Simulation summary

r2SCAN+rVV10 gives Tl5Ag3(P2S6)2 in C2/c a density of states effective mass for electrons of 1.6 m₀, an effective density of states for electrons at T = 300 K of 5e+19 cm⁻³, an E_CB2 − E_CB1 of 0.03 eV, a valence-band hole effective mass of 1.7 m₀, a hole density-of-states effective mass of 4.6 m₀ and a hole effective density of states (Nv) at 300 K of 2.5e+20 cm⁻³. r2SCAN predicts that Y2NiIrZn in Imm2 has a bare plasma frequency ωpl of 3.25 eV, a √⟨v_F²⟩ of 3.72 ×10⁵ m/s, a ρλ of 19.7 ×10⁻¹⁶ Ω m², a lowest Drude plasma frequency of 2.35 eV, a largest principal value of ωp of 4.43 eV and an electrical resistivity times electron mean free path (ρ·λ) for transport along the best axis of 12.2 ×10⁻¹⁶ Ω m². r2SCAN shifted to the HSE06 gap gives monoclinic K2CdZrO4 in P2/m, No. 10 a direct optical absorption onset E_onset at 1 μm⁻¹ of 4.64 eV, a calculated absorption threshold measured from the band-gap energy of 0.68 eV, a direct optical absorption onset E_onset at 10 μm⁻¹ of 5.34 eV, a coefficient of direct absorption for 589 nm light of 0.00 per μm and an ideal solar cell efficiency for a 0.5 μm thick absorber with direct absorption only of 0.0 %. r2SCAN gives cubic MgZrCoNi in F-43m, No. 216 a net magnetic moment μ of 0.0 μB per atom. r2SCAN gives tetragonal HfPd6Cu in P4/mmm, No. 123 an unscreened Drude plasma frequency ħω_p of 4.58 eV, a smallest principal value of unscreened ħω_p of 4.24 eV, a lowest-energy plasmon of 9.47 eV, a solar absorptance of an opaque sample of 41 %, a luminous transmittance T_lum for a 10 nm thin film of 18 % and a hyperbolic bandwidth of 0.00 eV. r2SCAN gives orthorhombic La4Pd3Zn in Pmm2, No. 25 a bare plasma frequency ωpl of 3.31 eV, a √⟨v_F²⟩ of 3.83 ×10⁵ m/s, a ρλ of 18.3 ×10⁻¹⁶ Ω m², a lowest Drude plasma frequency of 2.59 eV, a largest principal value of ωp of 3.92 eV and an electrical resistivity times electron mean free path (ρ·λ) for transport along the best axis of 13.5 ×10⁻¹⁶ Ω m². r2SCAN gives AgZnIn2 in R-3m an absorption cross section per particle volume (C_abs/V) for a small sphere immersed in water, 400 to 700 nm of 6.4 μm²/μm³ and an absorption cross section per particle volume (C_abs/V) for a small sphere immersed in water, 700 to 1350 nm of 2.0 μm²/μm³. r2SCAN predicts that tetragonal YMg8Zn4 in I4/mmm, No. 139 has a real part of the relative permittivity at 633 nm of -24 and an Im(ε) at 633 nm of 30.